Task: estimate the PET-OMat-S (machine-learned potential) result for YCuCoP2 (I-4m2).
Answer: polycrystalline shear modulus in the Voigt-Reuss-Hill approximation 68.41 GPa, polycrystalline Young's modulus (Hill) 174.4 GPa, stiffness matrix element C11 236.9 GPa, stiffness matrix element C12 59.96 GPa, stiffness matrix element C13 94.09 GPa and stiffness matrix element C33 190.5 GPa